DFT results

reaction Ir(EtCp)(CO)2* → Ir(cyclo[C(CHCH3)CHCHCHCH])(CO)2* + H* on Ir(111) precovered with 1.9 (EtCp) per nm², 1.61 nm² cell | harmonic transition-state theory on rev-vdW-DF2 (remark: this method missed its lab check on clean surfaces' barriers; may be too fast, as any rise to the separated fragments isn't counted) | decadic logarithm of the reactive sticking coefficient at 300 °C in the absence of blocking by the layer: 0.0
SiH₂I₂* dissociation to SiH₂I* + I* over I-precovered (5.6 nm⁻²), Si-terminated tetragonal MoSi₂(112), 1.24 nm² cell | harmonic transition-state theory on r²SCAN+rVV10//rev-vdW-DF2 (remark: the same calculation in rev-vdW-DF2 missed its lab check on clean surfaces' barriers; the barrier may be far too high, as the path may not begin at the reactant's lowest pose; the surface itself rearranges; the layer rearranges into a higher form than its reference, and a lower one may exist; the search may have missed a lower arrangement of the layer) | decadic logarithm of the reactive sticking coefficient at 300 °C in the absence of blocking by the layer: -12.4
reaction CH₃CH(CH₃)OH* → CH₃CH(CH₂)OH* + H* on Ru(0001) precovered with 1.3 DMBD per nm², 1.59 nm² cell, dmbd: 2,3-dimethylbutadiene | harmonic transition-state theory on r²SCAN+rVV10//rev-vdW-DF2 (remark: the same calculation in rev-vdW-DF2 missed its lab check on clean surfaces' barriers; any barrier to entering the layer is left out; may be too fast, as any rise to the separated fragments isn't counted) | decadic logarithm of the reactive sticking coefficient at 300 °C in the absence of blocking by the layer: -1.5
H abstraction, Mo((CH₃)₃CN)2(N(CH₃)₂)2(ads) → Mo((CH₃)₃CN)2(CH₃NCH₂)(N(CH₃)₂)(ads) + H(ads), on Mo(110) with 14.3 Al atoms/nm² preadsorbed, 1.75 nm² cell | harmonic transition-state theory on RPBE//rev-vdW-DF2 (remark: may be too fast, as any rise to the separated fragments isn't counted) | log10 of the reactive sticking coefficient at 300 °C: -30.2
Si₂Cl₆* scission to SiCl₂SiCl₃* + Cl* on Si-terminated CoSi₂ (111) precovered by 3.4 C5H5 (Cp) nm⁻², 1.49 nm² cell | harmonic transition-state theory on RPBE//rev-vdW-DF2 (remark: the surface itself rearranges; the search may have missed a lower arrangement of the layer; the barrier may be too low, as DFT didn't follow the whole path; may be too fast, as any rise to the separated fragments isn't counted) | decadic logarithm of the reactive sticking coefficient at 300 °C in the absence of blocking by the layer: -23.1
Rh(CH₂CHCH₂)₃* dissociation into Rh(CH₂CHCH₂)₂* and CH₂CHCH₂* on Rh(211) with 7.9 preadsorbed NH per nm², 1.78 nm² cell | harmonic transition-state theory on RPBE//rev-vdW-DF2 (remark: may be too fast, as any rise to the separated fragments isn't counted) | decadic logarithm of the reactive sticking coefficient at 300 °C in the absence of blocking by the layer: -17.6
the reaction Al(C2H5)3* → Al(C2H5)2* + C2H5* on Al-terminated θ-CuAl2(001) precovered with 2.2 hfac per nm², 1.83 nm² cell, hfac: hexafluoroacetylacetonate | harmonic transition-state theory on optB88-vdW//rev-vdW-DF2 (remark: the same calculation in rev-vdW-DF2 missed its lab check on clean surfaces' barriers; the barrier may be too high, as the path starts above the reactants' lowest state; the surface itself rearranges; counts from the reactant's rearranged layer; the top may be too high, as its layer is in a higher form than the reactant's; the search may have missed a lower arrangement of the layer; any barrier to entering the layer is left out; only an estimate, as no saddle converged; may be too fast, as any rise to the separated fragments isn't counted) | decadic logarithm of the reactive sticking coefficient at 300 °C in the absence of blocking by the layer: -2.7